{"formula": "monoclinic Ba₃MoS₆", "sg": "Cm, #8", "xc": "r2SCAN", "volume [Å³/atom]": 28.0}
{"formula": "orthorhombic Sc₅C₃As", "sg": "Cmcm, #63", "xc": "r2SCAN", "volume [Å³/atom]": 15.5}
{"formula": "AlB3O6", "sg": "C2/c", "xc": "r2SCAN", "energy of formation [eV/atom]": -2.65}
{"formula": "orthorhombic GeTcO₄", "sg": "Cmmm, #65", "xc": "HSE06", "calculated band gap [eV]": 2.60}
{"formula": "orthorhombic Ba₅Ti₂Re₂O₁₃ (010)", "sg": "Cmcm, #63", "xc": "r2SCAN", "ionization energy [eV]": 1.03}
{"formula": "tetragonal Sc₂Ir₂B", "sg": "P4/mbm, #127", "xc": "r2SCAN", "net moment [μB/atom]": 0.00}
{"formula": "NiFe2O4", "sg": "I212121", "measured": "NiFe2O4 (Fd-3m): shear modulus 73.4 GPa (polycrystal, 298 K), Young's modulus 180 GPa", "xc": "r2SCAN+U", "shear modulus [GPa]": 75, "Young's modulus [GPa]": 198}
{"formula": "monoclinic Mg₈GeSi₃O₁₆", "sg": "Pm, #6", "xc": "r2SCAN", "calculated band gap [eV]": 5.17}